Simulation summary

At the HISS level, a palladium-on-gallium substitution (Pd_Ga) in zinc-blende gallium arsenide [F4̄3m, #216] (total magnetization (μB): 2 for q = -1, 1 for q = -2) (remark: the spin is unsure; such values missed their lab check) shows a PL FWHM (0 K, electron capture, initial charge -1) of 0.11 eV and an emission FWHM at 0 K for hole capture in charge state -2 of 0.11 eV.